First-principles data

| formula | case | functional | remark | result |
|---|---|---|---|---|
| clean molybdenum (110) surface | reaction [C4H9S]* + TaCl5 → Cl* + [C4H9S]TaCl4 at a full inhibitor layer of butanethiol (bound by BuSH → C4H9S* + ½ H2; 5.9 per nm²), 1.54 nm² supercell | r²SCAN+rVV10 | not checked against measurements | reaction energy from the separated reactants to the adsorbed products 0.96 eV |
| clean ruthenium (0001) surface | reaction [C2H2N3]H* + HfCp(NMe2)3 → [C2H2N3]Hf(C5H5)(NMe2)2* + HNMe2 (HfCp(NMe2)3 = (cyclopentadienyl)tris(dimethylamido)hafnium) at a full inhibitor layer of 1,2,4-triazole (bound by triazole → C2H3N3*; 3.8 per nm²), less one molecule per cell,, 1.57 nm² supercell | r²SCAN+rVV10 | not checked against measurements; the separated products may be too high | energy of the separated products relative to the separated reactants -0.53 eV |
| amorphous-phase SiO₂ | reaction Si-O + NH3 → Si-NH2 + H-O of one molecule with one Si-O bond, minimum over the sampled bonds of this type | PBE0-D3(BJ) on r²SCAN+rVV10 geometries | the same calculation in r2SCAN+rVV10 missed its lab check on reaction energies; a learned potential made the glass | reaction energy ΔE referenced to the isolated molecule and the bare glass, negative if favorable -0.42 eV |
| clean tungsten (110) surface | reaction AlMe2(OiPr) → AlC4H10O* + CH3* (AlMe2(OiPr) = isopropoxodimethylaluminium) at a full inhibitor layer of aniline (bound by aniline → C6H6N* + ½ H2; 2.0 per nm²), 1.48 nm² supercell | optB88-vdW//r²SCAN+rVV10 | not checked against measurements | reaction energy from the separated reactants to the adsorbed products -1.53 eV |
| clean copper (111) surface | reaction Hf(NO3)4 → HfN4O12* (with its ring open) at a full inhibitor layer of aniline (bound by aniline → C6H6N* + ½ H2; 5.4 per nm²), 1.48 nm² supercell | r²SCAN+rVV10 | not checked against measurements; a surface atom is drawn up, over an unknown barrier | reaction energy from the separated reactants to the adsorbed products 0.05 eV |
| elementary step SiBr₃* → SiBr₂* + Br* on the Si-terminated (210) surface of TiSi (cell with b < c < a) | - | r²SCAN+rVV10//rev-vdW-DF2 | not checked against measurements | reaction energy for separately adsorbed reactants and products -0.16 eV |
| surface reaction AlHCl_ads → AlCl_ads + H_ads on single-crystal Ir(111) | - | RPBE//rev-vdW-DF2 | this method puts whole depositions too far uphill; a bond is so stretched that an adsorbate may be little more than its pieces | reaction energy for separately adsorbed reactants and products 0.09 eV |
| surface reaction NH₃_ads → NH₂_ads + H_ads on single-crystal Rh(111) | - | r²SCAN+rVV10//rev-vdW-DF2 | not checked against measurements; the slab's lower magnetic state isn't used | reaction energy for separately adsorbed reactants and products 0.05 eV |
| amorphous Si₃N₄ with surface densities of 4.3 NH₂ and 4.3 NH per nm² | reaction N-H* + Mo(NMe2)4 → N-Mo(NMe2)3* + HNMe2 (Mo(NMe2)4 = tetrakis(dimethylamido)molybdenum) at a full inhibitor layer of acetylacetone (enol) (bound by Hacac + NH2* → C5H7O2* + NH3; 3.4 per nm²), less one molecule per cell,, 1.16 nm² supercell | r²SCAN+rVV10 | not checked against measurements; its edge-sharing tetrahedra may be unusually reactive; its electronic state is in doubt; one patch of a glass that a learned potential made; the slab has a lower form | reaction energy from the separated reactants to the adsorbed products 1.42 eV |
| surface step cyclo[CH(SiI)CHCHCHCH]* → (Cp)* + SiI* on the Si-terminated C54-TiSi₂(111) surface | - | r²SCAN+rVV10//rev-vdW-DF2 | not checked against measurements; the surface itself rearranges | reaction energy for separately adsorbed reactants and products -0.15 eV |
| Cu₂O(100) with 5.6 bridging OH/nm² (model of native copper oxide) | reaction Hf(NMe2)4 → Hf(NMe2)3* + NMe2* (Hf(NMe2)4 = tetrakis(dimethylamido)hafnium) at a full inhibitor layer of acetic acid (bound by AcOH + OH* → C2H3O2* + H2O; 5.6 per nm²), 1.43 nm² supercell | HSE06-D3(BJ)//r²SCAN+rVV10 | not checked against measurements; a surface atom is drawn up, over an unknown barrier; in the adsorbed product the ligand only bridges to the surface; its electronic state is in doubt | reaction energy from the separated reactants to the adsorbed products 2.45 eV |
| Si0.5Ge0.5(100)-(2×1), with one H on each dimer atom | etch step Cl2(g) → Cl (on a further Si) + Cl (on a further Si), with the surface's Ge-Si and Ge-Si parted (the first reaction of Cl2 near the Ge-Ge back bond of (*Ge)2(*SiH)GeH), 1.22 nm² cell | RPBE//r²SCAN+rVV10 | not checked against measurements; one random arrangement of the alloy; the path was followed in a higher electronic state | reaction energy ΔE_r from the isolated reactants to the product -0.64 eV |
| otherwise adsorbate-free GaAs(110) surface | reaction CH3* + H* → CH4(g) (recombinative desorption) at two top atoms that surface each other across a trough (Ga-CH3 and As-H), 1.35 nm² surface cell | rev-vdW-DF2//r²SCAN+rVV10 | not checked against measurements | ΔE to the non-interacting products (reaction energy) -0.67 eV; ΔE_rxn (adsorbed products, before desorption) -0.81 eV; product desorption energy 0.14 eV |
| Ge(001)-(2×1) with all other surface sites capped by H | reaction Ge2H6(g) → GeH3* + GeH3* (dissociative adsorption) at the two atoms of one dimer (bare Ge and bare Ge), 2.56 nm² surface cell | RPBE//r²SCAN+rVV10 | not checked against measurements; other bonds change too; the product isn't quite the equation's | overall reaction energy, from the separated reactants to the product 0.23 eV |
| reaction Co(acac)* + O* → Co* + CH3C(O)2CHC(CH3)O* on Co(0001) | acac: acetylacetonate | RPBE//rev-vdW-DF2 | this method puts whole depositions too far uphill | reaction energy for separately adsorbed reactants and products 0.85 eV |
| non-crystalline Al₂O₃ with 7.2 surface OH groups per square nanometer | reaction EtI → I* + C2H5* (EtI = iodoethane), 1.11 nm² supercell | optB88-vdW//r²SCAN+rVV10 | not checked against measurements; one patch of a glass that a learned potential made; other bonds change too; the slab has a lower form | energy change from isolated reactants to adsorbed products, surface annealed -0.22 eV |
| the reaction HCN* → CH* + N* on Ni(111) | - | rev-vdW-DF2 | not checked against measurements | reaction energy for separately adsorbed reactants and products 0.06 eV |